First-principles data

RuCl2(CO)2(a) → RuCl2(CO)(a) + CO(a) on chlorine-precovered ruthenium (0001) at 5.9 Cl nm⁻², cell cross-section 1.02 nm^2
functional: rev-vdW-DF2
remark: the barrier may be too high, as the path starts above the reactants' lowest state; the saddle has no imaginary mode on a rigid slab; the barrier may be too low, as DFT didn't follow the whole path; an earlier saddle may be higher
length of the breaking Ru-C bond in the transition state: 2.75 Å
Bader charge on the adsorbate in the transition state (net): -0.66 e
ΔE<sub>ZPE</sub>‡ for the forward reaction: -0.03 eV